Simulation summary

1. alpha-quartz SiO2 [P3221], Hf on Si's site next to interstitial Na, charge 0, spin 1/2, about C1 symmetry, nucleus: O with 2 Si at 1.62 to 1.63 Å, 3.39 Å from the atom with the most spin: DD-PBE0 on HSE06 geometries (remark: this charge is never the stable one) ¹⁷O hyperfine coupling (Axx + Ayy + Azz)/3 -14.0 MHz, ¹⁷O anisotropic hfi parameter (A∥ − a)/2 -1.71 MHz, ¹⁷O quadrupolar coupling constant CQ -5.59 MHz, Voronoi atomic spin population ρ 0.028 electrons
2. loss of one H atom from adsorbed N2H4 to the Rh(111) surface, leaving NH2NH* and H*, at a CO precoverage of 9.9 per nm², simulation cell of 1.01 nm² in the surface plane: harmonic transition-state theory on optB88-vdW//rev-vdW-DF2 (remark: the same calculation in rev-vdW-DF2 missed its lab check on clean surfaces' barriers; any barrier to entering the layer is left out) log₁₀ of the reaction probability per gas-surface collision at 300 °C, without blocking by the layer -0.1
3. orthorhombic Hf0.5Zr0.5O2 capacitor with TiN(111) electrodes and an excess of 5.6 oxygen atoms per nm², Ti atom (bonded to 2 N at 2.07 Å, 3 O at 2.07 to 2.29 Å and 1 F at 2.22 Å; bonded to the added F; in the electrode's outer plane that the polarization points towards) at F on N's site (1.0 Å into the electrode from the electrode's outer plane that the polarization points towards) in a stack: r2SCAN (remark: one small model of the interface; the oxide has a head-to-head domain wall) ground-state QTAIM charge of Ti 1.63 e
4. bare, distorted (100) surface of cubic TaN, O atom (in Cl4MoO; bonded to Mo, and to Ta of the surface) of reacted MoOCl4 (split into Cl4Mo (on N and Ta) and O (on Ta)), coverage = 0.65/nm2: r2SCAN ΔSCF on r2SCAN+rVV10 geometries (remark: not checked against measurements; the thin slab distorts; the surface is metastable, as it has a lower form; the slab is probably too thin, so it may be 0.4 eV off; other products may be lower) BE(O 1s) + Φ(adsorbate-free surface) − BE(O 1s, O bonded to Mo in MoOCl4 gas) -5.58 eV, O 1s BE shift, initial-state part (adsorbate-free surface WF added, reference: O bonded to Mo in gas-phase MoOCl4) -3.42 eV, electronic relaxation part of the work-function-corrected oxygen 1s XPS shift vs. O attached to Mo in MoOCl4 vapour (Φ of the adsorbate-free surface added) -2.16 eV
5. hydroxylated monoclinic HfO2(001) surface (7.6 bridging OH/nm²), N atom (in C8H25N4Sn; bonded to H, 2 C and Sn; donating an H bond to O) of reacted Sn(NMe2)4 (turned into C8H25N4Sn (with H from the slab, on Hf and O)), coverage = 0.95/nm2: HSE06 ΔSCF on r2SCAN+rVV10 geometries (remark: not checked against measurements; other products may be lower) N 1s core-level shift relative to N bonded to 2 C and Sn in gas-phase Sn(NMe2)4 1.58 eV
6. formation of SiCl3* and H* from SiHCl3* on the Co/Si-terminated CoSi(100) slab with Co preadsorbed at an areal density of 20.5 nm⁻², simulation cell of 1.17 nm² in the surface plane: rev-vdW-DF2 (remark: this method missed its lab check on clean surfaces' barriers; it may split as it lands; the path may rise further; only an estimate, as no saddle converged; further bonds break past the saddle) activation energy from the adsorbed reactant 0.33 eV
7. adsorbate-free Ir(111), surface Ir atom (bonded to 9 Ir, and to Cl of the adsorbate; 0.1 Å above the adsorbate-free surface's top heavy atom) beside intact adsorbed SiMe2Cl2, coverage = 0.98/nm2: r2SCAN+rVV10 (remark: at best metastable, as a reacted form is lower) smallest bond length d(Ir–Ir) 2.70 Å, longest Ir–Ir bond 2.73 Å, iridium–chlorine bond distance to the adsorbate 2.62 Å
8. rutile GeO2 [#136], Tc(Ge) center, charge 0, spin 3/2, about D2h symmetry, nucleus: Ge with 6 O at 1.88 to 1.90 Å, 3.45 Å from the atom with the most spin, mean of 4 alike: PBEsol on HSE06 geometries (remark: the isotropic part lacks core polarization) isotropic ⁷³Ge hyperfine constant -2.89 MHz, ⁷³Ge axial hyperfine parameter b (defined by A∥ = a + 2b) -0.14 MHz